GeSi2O6 (C222); PBE0; computed bandgap energy: 7.32 eV
HfSn3O6 (P4/mmm), at 2 GPa; HSE06@PBE; computed E_g^dir: 2.824 eV